Calculated properties

Calculations on SnO (Cmce) with rev-vdW-DF2 yield an electron band mass of 0.30 m₀.

Calculations on TiGeO4 (P-421m) with DFT (PBEsol) yield an electron band mass of 1.33 m₀.